Relaxed structures from a DFT study of SiH2I2 adsorbed on Si-terminated PtSi(011) (axes b < a < c) precovered with 4.4 PF3 per nm²

They can include metastable forms and reference structures, such as a clean host or a free molecule. Learned potentials proposed many of the starting structures, and made any amorphous part.

A slab (F21H2I2P7Pt48Si49), relaxed in rev-vdW-DF2 with the first 48 atoms held:
129
Lattice="13.2958 0 0 -5.9615 11.8844 0 0 0 30" pbc="T T F"
Si 6.135 1.099 6
Si 12.101 1.52 6
Si 1.321 4.07 6
Si 7.286 4.491 6
Si -3.494 7.041 6
Si 2.472 7.462 6
Si 4.988 10.012 6
Si -2.342 10.433 6
Pt 3.877 0.831 6.859
Pt 8.06 2.352 6.859
Pt -0.938 3.802 6.859
Pt 3.245 5.323 6.859
Pt 7.544 6.773 6.859
Pt -1.569 8.294 6.859
Pt 2.729 9.744 6.859
Pt 6.912 11.265 6.859
Pt 10.164 0.376 7.21
Pt 1.167 1.826 7.21
Pt 5.35 3.347 7.21
Pt 9.648 4.797 7.21
Pt 0.535 6.318 7.21
Pt 4.834 7.768 7.21
Pt -4.279 9.289 7.21
Pt 0.019 10.739 7.21
Si 7.906 0.108 8.069
Si 10.422 2.658 8.069
Si 3.091 3.079 8.069
Si 5.607 5.629 8.069
Si -1.723 6.051 8.069
Si 0.793 8.601 8.069
Si 6.758 9.022 8.069
Si -4.021 11.572 8.069
Si 4.608 0.151 9.099
Si 7.124 2.701 9.099
Si -0.206 3.122 9.099
Si 2.31 5.672 9.099
Si 8.275 6.093 9.099
Si -2.505 8.643 9.099
Si 3.461 9.065 9.099
Si 5.977 11.615 9.099
Pt 0.567 0.984 9.958
Pt 4.866 2.433 9.958
Pt 9.049 3.955 9.958
Pt 0.051 5.405 9.958
Pt 4.234 6.926 9.958
Pt 8.533 8.376 9.958
Pt -0.58 9.897 9.958
Pt 3.719 11.347 9.958
Pt 6.95 0.493 10.243
Pt 11.172 1.946 10.267
Pt 2.151 3.46 10.335
Pt 6.32 4.931 10.288
Pt -2.664 6.426 10.304
Pt 1.524 7.907 10.268
Pt 5.801 9.404 10.261
Pt -3.27 10.865 10.268
Si 6.54 7.246 11.042
Si 1.728 10.212 11.036
Si 2.883 1.291 11.079
Si 8.954 1.621 11.1
Si -1.913 4.26 11.089
Si 7.795 10.544 11.109
Si 4.078 4.669 11.277
Si -0.721 7.617 11.251
Si 5.566 1.673 12.248
Si 8.044 4.15 12.24
Si 0.789 4.589 12.237
Si -0.434 1.194 12.284
Si 3.28 7.095 12.3
Si 9.261 7.569 12.262
Si -1.566 10.102 12.297
Si 4.402 10.566 12.287
Pt 5.261 8.362 12.944
Pt 0.407 11.361 12.892
Pt 10.089 5.396 12.998
Pt 0.917 6.867 13.012
Pt 10.566 0.909 13.148
Pt 1.571 2.441 13.053
Pt 5.707 3.957 13.079
Pt 7.324 6.307 13.063
Pt 2.489 9.278 13.071
Pt -3.876 9.831 13.052
Pt 3.618 0.414 13.21
Pt 7.892 1.879 13.212
Pt -1.17 3.35 13.197
Pt 6.729 10.791 13.245
Pt -1.688 7.937 13.615
Pt 3.096 5 13.734
Si 1.355 0.144 13.984
Si 3.868 2.68 14.021
Si 9.837 3.136 13.957
Si -0.924 5.591 14.072
Si 7.413 8.556 14.17
Si 0.402 9.26 14.233
Si 2.51 11.499 14.203
Si 5.235 6.299 14.29
P 2.362 5.405 15.823
P -2.284 8.09 15.804
F 6.384 1.739 15.995
P 0.893 0.856 16.091
P 5.08 2.591 16.062
P 1.18 10.604 16.165
P 9.781 3.235 16.256
F 0.962 4.861 16.305
F 2.258 6.876 16.346
F -3.373 7.101 16.349
P 6.512 7.336 16.303
F -0.494 1.51 16.39
F -2.839 9.426 16.412
F 7.415 6.034 16.494
I 4.979 10.401 16.561
F 1.825 1.946 16.721
F 5.64 3.892 16.718
F -0.307 10.96 16.681
F -1.163 7.797 16.872
F 10.05 1.878 16.971
F 8.466 3.647 16.983
F 10.807 4.17 16.972
F 3.194 4.807 17.029
F 1.561 9.381 17.123
F -5.012 11.667 17.225
F 1.824 11.688 17.211
F 4.427 1.928 17.324
F 7.379 8.228 17.348
F 5.399 7.002 17.431
Si 4.711 10.307 19.025
H 3.264 10.208 19.337
H 5.493 9.145 19.515
I 11.562 0.458 20.076

A slab (F21H2I2P7Pt48Si49), relaxed in rev-vdW-DF2 with the first 48 atoms held:
129
Lattice="13.2958 0 0 -5.9615 11.8844 0 0 0 30" pbc="T T F"
Si 6.135 1.099 6
Si 12.101 1.52 6
Si 1.321 4.07 6
Si 7.286 4.491 6
Si -3.494 7.041 6
Si 2.472 7.462 6
Si 4.988 10.012 6
Si -2.342 10.433 6
Pt 3.877 0.831 6.859
Pt 8.06 2.352 6.859
Pt -0.938 3.802 6.859
Pt 3.245 5.323 6.859
Pt 7.544 6.773 6.859
Pt -1.569 8.294 6.859
Pt 2.729 9.744 6.859
Pt 6.912 11.265 6.859
Pt 10.164 0.376 7.21
Pt 1.167 1.826 7.21
Pt 5.35 3.347 7.21
Pt 9.648 4.797 7.21
Pt 0.535 6.318 7.21
Pt 4.834 7.768 7.21
Pt -4.279 9.289 7.21
Pt 0.019 10.739 7.21
Si 7.906 0.108 8.069
Si 10.422 2.658 8.069
Si 3.091 3.079 8.069
Si 5.607 5.629 8.069
Si -1.723 6.051 8.069
Si 0.793 8.601 8.069
Si 6.758 9.022 8.069
Si -4.021 11.572 8.069
Si 4.608 0.151 9.099
Si 7.124 2.701 9.099
Si -0.206 3.122 9.099
Si 2.31 5.672 9.099
Si 8.275 6.093 9.099
Si -2.505 8.643 9.099
Si 3.461 9.065 9.099
Si 5.977 11.615 9.099
Pt 0.567 0.984 9.958
Pt 4.866 2.433 9.958
Pt 9.049 3.955 9.958
Pt 0.051 5.405 9.958
Pt 4.234 6.926 9.958
Pt 8.533 8.376 9.958
Pt -0.58 9.897 9.958
Pt 3.719 11.347 9.958
Pt -2.67 6.427 10.249
Pt 6.971 0.478 10.301
Pt 11.152 1.958 10.258
Pt 2.145 3.481 10.273
Pt 6.334 4.926 10.268
Pt 1.553 7.887 10.252
Pt 5.817 9.431 10.32
Pt -3.3 10.876 10.286
Si 2.901 1.306 11.036
Si -1.932 4.26 11.038
Si 6.512 7.245 11.036
Si -0.666 7.562 11.106
Si 1.766 10.194 11.081
Si 8.918 1.657 11.259
Si 4.101 4.62 11.262
Si 7.759 10.609 11.272
Si 9.276 7.584 12.225
Si 4.489 10.527 12.246
Si -0.374 1.154 12.298
Si 5.631 1.588 12.258
Si 8.077 4.102 12.292
Si 0.78 4.592 12.254
Si 3.323 7.094 12.307
Si -1.544 10.052 12.252
Pt 1.633 2.42 12.9
Pt 10.046 5.387 12.91
Pt 10.557 0.922 13.002
Pt 5.737 3.856 13.027
Pt 0.981 6.836 13.029
Pt 0.512 11.305 13.003
Pt 3.692 0.317 13.05
Pt -1.153 3.33 13.062
Pt 7.29 6.292 13.063
Pt 5.295 8.378 13.079
Pt -3.901 9.855 13.08
Pt -1.727 7.793 13.243
Pt 2.552 9.273 13.165
Pt 7.953 1.963 13.635
Pt 3.141 4.916 13.593
Pt 6.808 10.961 13.723
Si 7.542 8.596 13.922
Si 0.262 9.036 13.926
Si 2.801 11.495 14.143
Si 3.753 2.524 14.171
Si 10.062 3.291 14.245
Si -1.128 5.554 14.192
Si 1.608 0.337 14.262
Si 5.235 6.184 14.309
P 2.562 5.455 15.724
P 7.277 2.116 15.789
P 6.119 11.311 15.839
F 2.355 6.97 16.098
P 7.924 7.933 16.129
F 6.016 1.292 16.244
P 2.555 1.522 16.198
P -2.291 4.571 16.195
P -0.099 9.365 16.156
F 11.64 0.841 16.342
F 1.249 4.862 16.347
F 6.897 3.505 16.411
F 8.359 6.464 16.395
F 4.925 10.461 16.41
F -1.486 9.95 16.543
F -4.221 8.703 16.846
F 8.272 1.619 16.9
F 1.158 1.916 16.876
F -1.218 3.646 16.904
F 3.555 5.103 16.892
F 2.959 0.201 17.002
F 0.855 10.31 16.951
F 7.169 10.986 16.976
F -2.065 5.925 17.065
F -0.072 8.092 17.05
F 3.382 2.462 17.235
F 9.76 4.162 17.156
F 6.772 8.077 17.172
I 3.569 8.58 19.142
H 3.988 5.425 19.753
I 0.759 5.725 19.836
Si 3.054 6.455 20.272
H 3.218 6.668 21.732

A slab (F21H2I2P7Pt48Si49), relaxed in rev-vdW-DF2 with the first 48 atoms held:
129
Lattice="13.2958 0 0 -5.9615 11.8844 0 0 0 30" pbc="T T F"
Si 6.135 1.099 6
Si 12.101 1.52 6
Si 1.321 4.07 6
Si 7.286 4.491 6
Si -3.494 7.041 6
Si 2.472 7.462 6
Si 4.988 10.012 6
Si -2.342 10.433 6
Pt 3.877 0.831 6.859
Pt 8.06 2.352 6.859
Pt -0.938 3.802 6.859
Pt 3.245 5.323 6.859
Pt 7.544 6.773 6.859
Pt -1.569 8.294 6.859
Pt 2.729 9.744 6.859
Pt 6.912 11.265 6.859
Pt 10.164 0.376 7.21
Pt 1.167 1.826 7.21
Pt 5.35 3.347 7.21
Pt 9.648 4.797 7.21
Pt 0.535 6.318 7.21
Pt 4.834 7.768 7.21
Pt -4.279 9.289 7.21
Pt 0.019 10.739 7.21
Si 7.906 0.108 8.069
Si 10.422 2.658 8.069
Si 3.091 3.079 8.069
Si 5.607 5.629 8.069
Si -1.723 6.051 8.069
Si 0.793 8.601 8.069
Si 6.758 9.022 8.069
Si -4.021 11.572 8.069
Si 4.608 0.151 9.099
Si 7.124 2.701 9.099
Si -0.206 3.122 9.099
Si 2.31 5.672 9.099
Si 8.275 6.093 9.099
Si -2.505 8.643 9.099
Si 3.461 9.065 9.099
Si 5.977 11.615 9.099
Pt 0.567 0.984 9.958
Pt 4.866 2.433 9.958
Pt 9.049 3.955 9.958
Pt 0.051 5.405 9.958
Pt 4.234 6.926 9.958
Pt 8.533 8.376 9.958
Pt -0.58 9.897 9.958
Pt 3.719 11.347 9.958
Pt 5.804 9.406 10.243
Pt 6.95 0.495 10.255
Pt 11.167 1.948 10.264
Pt 6.324 4.934 10.28
Pt -2.666 6.426 10.299
Pt 1.524 7.906 10.261
Pt -3.272 10.857 10.266
Pt 2.152 3.46 10.351
Si 1.721 10.213 11.031
Si 2.877 1.288 11.066
Si 8.947 1.626 11.119
Si -1.912 4.261 11.089
Si 6.557 7.242 11.051
Si 7.796 10.541 11.112
Si -0.717 7.604 11.249
Si 4.08 4.676 11.277
Si 5.568 1.663 12.244
Si 0.796 4.577 12.248
Si -0.442 1.196 12.269
Si 8.065 4.142 12.251
Si 3.273 7.099 12.3
Si 9.287 7.56 12.275
Si -1.564 10.084 12.305
Si 4.389 10.579 12.277
Pt 5.249 8.38 12.887
Pt 0.4 11.35 12.916
Pt 5.709 3.952 13.044
Pt 10.121 5.378 13.009
Pt 0.919 6.86 12.992
Pt 10.554 0.927 13.117
Pt 1.574 2.42 13.096
Pt 7.354 6.303 13.086
Pt 2.476 9.285 13.059
Pt -3.863 9.825 13.079
Pt 3.619 0.403 13.172
Pt -1.158 3.351 13.188
Pt 6.728 10.795 13.236
Pt 7.869 1.879 13.251
Pt -1.676 7.899 13.612
Pt 3.117 5.026 13.755
Si 1.341 0.133 13.997
Si 3.866 2.687 13.992
Si 9.841 3.124 13.957
Si -0.864 5.56 14.165
Si 7.357 8.549 14.164
Si 0.405 9.246 14.249
Si 2.51 11.504 14.21
Si 5.254 6.324 14.268
P -2.314 8.053 15.777
P 2.389 5.371 15.858
P 4.987 2.609 16.075
P 9.513 3.571 16.197
P 6.124 7.678 16.165
P 1.36 10.489 16.22
P 1.56 0.256 16.339
F 1.683 6.692 16.313
F -3.615 7.312 16.258
F 5.796 1.31 16.359
F -2.603 9.457 16.416
I 11.271 0.026 16.494
F 6.021 3.7 16.512
F 1.384 4.331 16.477
F 8.62 4.806 16.51
F 3.086 0.28 16.704
F 4.685 8.104 16.734
F -1.329 7.508 16.878
F 2.206 9.323 16.887
F 3.482 5.324 16.999
F 8.798 2.494 17.066
F 10.762 3.899 17.074
F 6.505 6.45 17.118
F 0.005 10.377 17.096
F 1.103 1.499 17.173
F 6.865 8.739 17.17
F 1.918 11.644 17.226
F -4.839 10.962 17.261
F 4.078 2.647 17.357
H 4.121 10.074 18.919
Si 5.103 11.184 18.875
H 6.453 10.784 19.345
I 10.27 1.147 20.28

A slab (F21H2I2P7Pt48Si49), relaxed in rev-vdW-DF2 with the first 48 atoms held:
129
Lattice="13.2958 0 0 -5.9615 11.8844 0 0 0 30" pbc="T T F"
Si 6.135 1.099 6
Si 12.101 1.52 6
Si 1.321 4.07 6
Si 7.286 4.491 6
Si -3.494 7.041 6
Si 2.472 7.462 6
Si 4.988 10.012 6
Si -2.342 10.433 6
Pt 3.877 0.831 6.859
Pt 8.06 2.352 6.859
Pt -0.938 3.802 6.859
Pt 3.245 5.323 6.859
Pt 7.544 6.773 6.859
Pt -1.569 8.294 6.859
Pt 2.729 9.744 6.859
Pt 6.912 11.265 6.859
Pt 10.164 0.376 7.21
Pt 1.167 1.826 7.21
Pt 5.35 3.347 7.21
Pt 9.648 4.797 7.21
Pt 0.535 6.318 7.21
Pt 4.834 7.768 7.21
Pt -4.279 9.289 7.21
Pt 0.019 10.739 7.21
Si 7.906 0.108 8.069
Si 10.422 2.658 8.069
Si 3.091 3.079 8.069
Si 5.607 5.629 8.069
Si -1.723 6.051 8.069
Si 0.793 8.601 8.069
Si 6.758 9.022 8.069
Si -4.021 11.572 8.069
Si 4.608 0.151 9.099
Si 7.124 2.701 9.099
Si -0.206 3.122 9.099
Si 2.31 5.672 9.099
Si 8.275 6.093 9.099
Si -2.505 8.643 9.099
Si 3.461 9.065 9.099
Si 5.977 11.615 9.099
Pt 0.567 0.984 9.958
Pt 4.866 2.433 9.958
Pt 9.049 3.955 9.958
Pt 0.051 5.405 9.958
Pt 4.234 6.926 9.958
Pt 8.533 8.376 9.958
Pt -0.58 9.897 9.958
Pt 3.719 11.347 9.958
Pt -2.671 6.428 10.247
Pt 6.971 0.479 10.299
Pt 11.153 1.958 10.258
Pt 2.146 3.48 10.278
Pt 6.333 4.925 10.27
Pt 1.552 7.886 10.253
Pt 5.818 9.431 10.321
Pt -3.3 10.876 10.286
Si 2.899 1.307 11.036
Si -1.932 4.261 11.036
Si 6.511 7.245 11.038
Si -0.667 7.561 11.107
Si 1.767 10.193 11.079
Si 8.919 1.658 11.256
Si 4.1 4.622 11.266
Si 7.76 10.609 11.273
Si 9.273 7.588 12.227
Si -1.545 10.052 12.25
Si 4.494 10.524 12.245
Si -0.37 1.153 12.297
Si 5.63 1.589 12.258
Si 8.072 4.105 12.292
Si 0.783 4.592 12.256
Si 3.323 7.092 12.308
Pt 1.638 2.42 12.912
Pt 10.042 5.39 12.903
Pt 3.694 0.315 13.044
Pt 10.561 0.92 12.998
Pt 5.73 3.857 13.031
Pt 0.98 6.838 13.036
Pt 0.516 11.304 13
Pt -1.152 3.328 13.056
Pt 7.286 6.293 13.069
Pt 5.292 8.373 13.083
Pt -3.901 9.86 13.082
Pt -1.728 7.796 13.245
Pt 2.554 9.272 13.162
Pt 7.956 1.963 13.628
Pt 3.133 4.924 13.599
Pt 6.806 10.962 13.726
Si 7.54 8.598 13.921
Si 0.262 9.038 13.924
Si 2.806 11.494 14.135
Si 3.76 2.529 14.169
Si 10.062 3.292 14.237
Si -1.133 5.553 14.183
Si 1.611 0.339 14.265
Si 5.235 6.179 14.325
P 2.551 5.471 15.732
P 7.294 2.084 15.79
P 6.114 11.32 15.84
F 2.49 6.992 16.145
P 7.965 7.982 16.126
F 6.074 1.2 16.243
P 2.603 1.479 16.21
P -2.292 4.568 16.174
P -0.036 9.354 16.163
F 11.629 0.854 16.33
F 1.171 5.01 16.324
F 6.86 3.45 16.424
F 8.436 6.529 16.411
F 4.928 10.467 16.421
F -1.355 10.049 16.604
F 1.273 2.099 16.839
F -4.193 8.799 16.805
F 8.317 1.621 16.89
F -1.231 3.634 16.889
F 3.472 4.981 16.907
F -2.052 5.922 17.045
F -0.086 8.053 17.013
F 1.015 10.189 16.959
F 7.168 11.021 16.98
F 2.768 0.122 17.054
F 9.751 4.181 17.138
F 3.571 2.268 17.248
F 6.822 8.117 17.18
H 10.716 5.096 19.747
I 0.623 5.64 19.9
I -2.437 8.332 19.997
Si -1.718 6.035 20.506
H -1.848 5.848 21.974

A slab (F21H2I2P7Pt48Si49), relaxed in rev-vdW-DF2 with the first 48 atoms held:
129
Lattice="13.2958 0 0 -5.9615 11.8844 0 0 0 30" pbc="T T F"
Si 6.135 1.099 6
Si 12.101 1.52 6
Si 1.321 4.07 6
Si 7.286 4.491 6
Si -3.494 7.041 6
Si 2.472 7.462 6
Si 4.988 10.012 6
Si -2.342 10.433 6
Pt 3.877 0.831 6.859
Pt 8.06 2.352 6.859
Pt -0.938 3.802 6.859
Pt 3.245 5.323 6.859
Pt 7.544 6.773 6.859
Pt -1.569 8.294 6.859
Pt 2.729 9.744 6.859
Pt 6.912 11.265 6.859
Pt 10.164 0.376 7.21
Pt 1.167 1.826 7.21
Pt 5.35 3.347 7.21
Pt 9.648 4.797 7.21
Pt 0.535 6.318 7.21
Pt 4.834 7.768 7.21
Pt -4.279 9.289 7.21
Pt 0.019 10.739 7.21
Si 7.906 0.108 8.069
Si 10.422 2.658 8.069
Si 3.091 3.079 8.069
Si 5.607 5.629 8.069
Si -1.723 6.051 8.069
Si 0.793 8.601 8.069
Si 6.758 9.022 8.069
Si -4.021 11.572 8.069
Si 4.608 0.151 9.099
Si 7.124 2.701 9.099
Si -0.206 3.122 9.099
Si 2.31 5.672 9.099
Si 8.275 6.093 9.099
Si -2.505 8.643 9.099
Si 3.461 9.065 9.099
Si 5.977 11.615 9.099
Pt 0.567 0.984 9.958
Pt 4.866 2.433 9.958
Pt 9.049 3.955 9.958
Pt 0.051 5.405 9.958
Pt 4.234 6.926 9.958
Pt 8.533 8.376 9.958
Pt -0.58 9.897 9.958
Pt 3.719 11.347 9.958
Pt -2.67 6.426 10.249
Pt 6.972 0.477 10.301
Pt 11.152 1.957 10.258
Pt 2.146 3.484 10.274
Pt 6.333 4.926 10.268
Pt 1.555 7.887 10.255
Pt 5.815 9.432 10.317
Pt -3.301 10.875 10.286
Si 2.9 1.307 11.034
Si -1.932 4.258 11.036
Si 6.512 7.247 11.031
Si -0.664 7.561 11.1
Si 1.766 10.194 11.085
Si 8.92 1.654 11.261
Si 4.099 4.624 11.27
Si 7.76 10.606 11.271
Si 9.275 7.578 12.223
Si 4.483 10.529 12.248
Si -0.373 1.151 12.296
Si 5.63 1.589 12.257
Si 8.079 4.099 12.289
Si 0.784 4.592 12.256
Si 3.321 7.095 12.312
Si -1.544 10.051 12.251
Pt 1.633 2.42 12.899
Pt 10.05 5.382 12.91
Pt 3.69 0.315 13.048
Pt 10.558 0.921 13.006
Pt 5.734 3.856 13.024
Pt 0.981 6.834 13.039
Pt 0.509 11.308 13.004
Pt -1.15 3.326 13.057
Pt 7.292 6.287 13.052
Pt 5.296 8.381 13.071
Pt -3.898 9.845 13.083
Pt -1.726 7.787 13.232
Pt 2.549 9.277 13.173
Pt 7.953 1.966 13.634
Pt 3.141 4.918 13.613
Pt 6.818 10.957 13.712
Si 7.542 8.586 13.927
Si 0.259 9.038 13.923
Si 3.751 2.523 14.17
Si 10.069 3.289 14.246
Si -1.117 5.551 14.186
Si 2.796 11.5 14.155
Si 1.61 0.333 14.26
Si 5.239 6.191 14.3
P 7.28 2.163 15.785
P 2.606 5.454 15.76
P 6.121 11.28 15.829
F 2.397 6.973 16.126
P 7.844 7.884 16.14
P -0.244 9.361 16.129
F 5.989 1.394 16.249
P 2.571 1.514 16.189
P -2.267 4.563 16.194
F 11.618 0.795 16.351
F 6.951 3.574 16.385
F 1.313 4.869 16.435
F 8.282 6.415 16.408
F 4.934 10.397 16.358
F -1.726 9.694 16.454
F 3.139 0.217 16.928
F 8.257 1.644 16.9
F 1.172 1.75 16.941
F -1.182 3.639 16.885
F 3.637 5.12 16.895
F -4.322 8.648 16.895
F 0.493 10.478 16.938
F 7.16 10.943 16.97
F -2.039 5.92 17.055
F -0.023 8.136 17.07
F 3.329 2.514 17.22
F 9.799 4.149 17.168
F 6.666 8.025 17.153
H 2.951 9.161 17.609
Si 2.973 9.245 19.092
H 1.609 9.116 19.665
I 3.87 11.437 19.719
I 4.333 7.388 19.932

A slab (F21H2I2P7Pt48Si49), relaxed in rev-vdW-DF2 with the first 48 atoms held:
129
Lattice="13.2958 0 0 -5.9615 11.8844 0 0 0 30" pbc="T T F"
Si 6.135 1.098 6
Si 12.1 1.52 6
Si 1.321 4.07 6
Si 7.286 4.491 6
Si -3.494 7.041 6
Si 2.472 7.462 6
Si 4.988 10.012 6
Si -2.342 10.433 6
Pt 3.877 0.831 6.859
Pt 8.06 2.352 6.859
Pt -0.938 3.802 6.859
Pt 3.245 5.323 6.859
Pt 7.544 6.773 6.859
Pt -1.569 8.294 6.859
Pt 2.729 9.744 6.859
Pt 6.912 11.265 6.859
Pt 10.164 0.376 7.21
Pt 1.167 1.826 7.21
Pt 5.35 3.347 7.21
Pt 9.648 4.797 7.21
Pt 0.535 6.318 7.21
Pt 4.834 7.768 7.21
Pt -4.279 9.289 7.21
Pt 0.02 10.739 7.21
Si 7.906 0.108 8.069
Si 10.422 2.658 8.069
Si 3.091 3.08 8.069
Si 5.607 5.629 8.069
Si -1.723 6.051 8.069
Si 0.793 8.6 8.069
Si 6.758 9.022 8.069
Si -4.021 11.572 8.069
Si 4.608 0.151 9.099
Si 7.124 2.701 9.099
Si -0.206 3.122 9.099
Si 2.31 5.672 9.099
Si 8.275 6.093 9.099
Si -2.505 8.643 9.099
Si 3.461 9.064 9.099
Si 5.977 11.614 9.099
Pt 0.567 0.984 9.958
Pt 4.866 2.434 9.958
Pt 9.049 3.955 9.958
Pt 0.051 5.405 9.958
Pt 4.234 6.926 9.958
Pt 8.533 8.376 9.958
Pt -0.58 9.897 9.958
Pt 3.718 11.347 9.958
Pt -2.67 6.426 10.249
Pt 6.972 0.478 10.301
Pt 11.152 1.957 10.259
Pt 2.146 3.484 10.275
Pt 6.333 4.926 10.268
Pt 1.555 7.887 10.255
Pt 5.815 9.432 10.318
Pt -3.301 10.876 10.286
Si 2.901 1.308 11.035
Si -1.932 4.259 11.037
Si 6.512 7.246 11.032
Si -0.665 7.561 11.101
Si 1.767 10.194 11.084
Si 8.919 1.655 11.261
Si 4.099 4.624 11.27
Si 7.759 10.607 11.271
Si 9.276 7.58 12.223
Si 4.484 10.529 12.248
Si -0.374 1.153 12.296
Si 5.63 1.59 12.257
Si 8.079 4.1 12.29
Si 0.783 4.593 12.255
Si 3.321 7.095 12.312
Si -1.543 10.052 12.251
Pt 1.633 2.421 12.899
Pt 10.049 5.383 12.91
Pt 3.691 0.316 13.048
Pt 10.557 0.921 13.005
Pt 5.734 3.857 13.024
Pt 0.982 6.834 13.038
Pt 0.51 11.308 13.004
Pt -1.151 3.328 13.058
Pt 7.292 6.289 13.055
Pt 5.296 8.381 13.073
Pt -3.897 9.847 13.081
Pt -1.726 7.788 13.234
Pt 2.55 9.277 13.172
Pt 7.952 1.966 13.634
Pt 3.14 4.918 13.613
Pt 6.817 10.96 13.713
Si 7.542 8.59 13.925
Si 0.26 9.038 13.922
Si 3.75 2.523 14.171
Si 10.067 3.29 14.247
Si -1.118 5.552 14.187
Si 2.796 11.501 14.155
Si 1.611 0.334 14.259
Si 5.238 6.19 14.3
P 7.278 2.159 15.785
P 2.601 5.453 15.76
P 6.122 11.29 15.83
F 2.398 6.973 16.127
P 7.862 7.9 16.136
P -0.225 9.367 16.129
F 5.992 1.381 16.248
P 2.565 1.516 16.189
P -2.275 4.57 16.194
F 11.615 0.805 16.346
F 6.941 3.567 16.386
F 1.305 4.872 16.432
F 8.297 6.431 16.408
F 4.939 10.405 16.364
F -1.698 9.733 16.461
F 3.097 0.213 16.945
F 8.258 1.645 16.9
F 1.164 1.79 16.921
F -1.192 3.65 16.894
F 3.629 5.116 16.896
F -4.303 8.666 16.885
F 0.539 10.467 16.935
F 7.164 10.962 16.971
F -2.052 5.931 17.051
F 6.685 8.044 17.15
F -0.027 8.137 17.068
F 3.337 2.505 17.221
F 9.787 4.158 17.165
H 2.977 9.139 17.613
Si 2.991 9.223 19.095
H 1.625 9.077 19.662
I 3.855 11.428 19.725
I 4.372 7.385 19.942

A slab (F21H2I2P7Pt48Si49), relaxed in rev-vdW-DF2 with the first 48 atoms held:
129
Lattice="13.2958 0 0 -5.9615 11.8844 0 0 0 30" pbc="T T F"
Si 6.135 1.099 6
Si 12.101 1.52 6
Si 1.321 4.07 6
Si 7.286 4.491 6
Si -3.494 7.041 6
Si 2.472 7.462 6
Si 4.988 10.012 6
Si -2.342 10.433 6
Pt 3.877 0.831 6.859
Pt 8.06 2.352 6.859
Pt -0.938 3.802 6.859
Pt 3.245 5.323 6.859
Pt 7.544 6.773 6.859
Pt -1.569 8.294 6.859
Pt 2.729 9.744 6.859
Pt 6.912 11.265 6.859
Pt 10.164 0.376 7.21
Pt 1.167 1.826 7.21
Pt 5.35 3.347 7.21
Pt 9.648 4.797 7.21
Pt 0.535 6.318 7.21
Pt 4.834 7.768 7.21
Pt -4.279 9.289 7.21
Pt 0.019 10.739 7.21
Si 7.906 0.108 8.069
Si 10.422 2.658 8.069
Si 3.091 3.079 8.069
Si 5.607 5.629 8.069
Si -1.723 6.051 8.069
Si 0.793 8.601 8.069
Si 6.758 9.022 8.069
Si -4.021 11.572 8.069
Si 4.608 0.151 9.099
Si 7.124 2.701 9.099
Si -0.206 3.122 9.099
Si 2.31 5.672 9.099
Si 8.275 6.093 9.099
Si -2.505 8.643 9.099
Si 3.461 9.065 9.099
Si 5.977 11.615 9.099
Pt 0.567 0.984 9.958
Pt 4.866 2.433 9.958
Pt 9.049 3.955 9.958
Pt 0.051 5.405 9.958
Pt 4.234 6.926 9.958
Pt 8.533 8.376 9.958
Pt -0.58 9.897 9.958
Pt 3.719 11.347 9.958
Pt 11.161 1.966 10.245
Pt 6.974 0.494 10.293
Pt 2.158 3.45 10.306
Pt 6.342 4.933 10.251
Pt -2.664 6.449 10.265
Pt 1.524 7.897 10.259
Pt 5.822 9.431 10.288
Pt -3.295 10.867 10.274
Si -1.909 4.269 11.022
Si 6.558 7.247 11.013
Si 2.916 1.279 11.082
Si 1.726 10.201 11.071
Si 8.926 1.655 11.246
Si 4.106 4.632 11.249
Si -0.694 7.578 11.258
Si 7.782 10.557 11.291
Si 5.665 1.587 12.239
Si 9.284 7.56 12.236
Si 4.479 10.516 12.218
Si -0.374 1.131 12.267
Si 8.122 4.08 12.294
Si 0.822 4.564 12.259
Si 3.28 7.086 12.305
Si -1.51 10.048 12.301
Pt 10.114 5.365 12.883
Pt 5.297 8.347 12.915
Pt 10.566 0.906 12.961
Pt 1.668 2.397 13.003
Pt -1.124 3.288 13.035
Pt 5.758 3.886 12.981
Pt 7.35 6.261 13.004
Pt 0.941 6.827 13.04
Pt 0.524 11.31 12.998
Pt 3.718 0.325 13.148
Pt 2.521 9.246 13.098
Pt -3.89 9.809 13.06
Pt 7.971 1.949 13.62
Pt 3.168 4.944 13.624
Pt -1.685 7.847 13.557
Pt 6.774 10.863 13.71
Si 1.53 0.217 14.135
Si 3.966 2.583 14.063
Si 2.809 11.468 14.138
Si 10.07 3.255 14.214
Si -1.057 5.462 14.186
Si 5.29 6.243 14.235
Si 7.452 8.436 14.17
Si 0.406 9.151 14.257
P -2.225 8.272 15.728
P 7.274 2.045 15.775
P 2.534 5.181 15.786
P 5.865 11.054 15.77
F 6.103 1.096 16.213
P 11.032 4.385 16.201
P 6.409 7.282 16.206
F -2.542 9.749 16.159
F 4.822 9.975 16.236
F 11.096 0.469 16.256
F 1.252 4.426 16.298
P 1.883 0.825 16.432
F 6.743 3.382 16.389
F 2.226 6.607 16.363
F -3.454 7.555 16.395
F 7.278 6.035 16.651
F -1.521 3.109 16.792
F -1.143 7.967 16.823
H 1.823 10.63 16.759
F 8.315 1.664 16.888
F 3.049 1.778 16.866
F 3.536 4.685 16.891
F 0.679 1.606 17.047
F 9.662 4.361 17.04
F 6.863 10.941 16.982
F 5.139 7.13 17.187
F 7.113 8.31 17.242
F -1.59 5.4 17.267
F -3.892 11.591 17.504
H 1.638 8.6 18.142
Si 1.663 10.084 18.141
I -0.458 10.896 19.076
I 3.556 10.845 19.503
